{"compound": "HfZrTi2O8", "space_group": "Amm2", "method": "HSE03", "theoretical Eg (direct) [eV]": 3.680}
{"compound": "Ba3Ru2SnO9", "space_group": "Cmmm", "method": "r2SCAN", "net magnetic moment μ [μB per atom]": 0.3}
{"compound": "PbSiF6 (lead hexafluorosilicate)", "space_group": "R-3", "system": "(10-10) in-plane biaxial strain of +1%", "method": "PBEsol", "remark": "doubtful: the cell may not be fully relaxed", "atomic volume [Å^3/atom]": 13}
{"compound": "TiHfCN", "space_group": "P4/mmm", "system": "(001) in-plane biaxial strain of +0.75%", "method": "MACE-MPA-0 (machine-learned potential)", "remark": "without LO-TO splitting", "highest-frequency Γ mode without LO–TO splitting [cm^-1]": 558}
{"compound": "Au2Ag2In", "space_group": "P3m1", "system": "at the lattice parameters of Au2Cu2In", "method": "PBEsol", "DOS near EF (about ±0.2 eV) [states/eV per atom]": 0.247}
{"compound": "Ga2InB3N6", "space_group": "P3m1", "method": "HSE06", "theoretical Eg (direct) [eV]": 1.525}
{"compound": "Sc2InGaO6", "space_group": "R3", "method": "LDA", "theoretical VBM–CBM gap [eV]": 3.7}
{"compound": "WSeTe", "space_group": "R3m", "method": "PBE+D3(BJ)", "crystal density [g/cm³]": 9.845, "mean distance to the closest neighbouring atom [Å]": 2.601, "cell parameter a [Å]": 3.389, "unit-cell edge length c [Å]": 19.86, "average W-site bond length (6 nearest neighbors) [Å]": 2.629}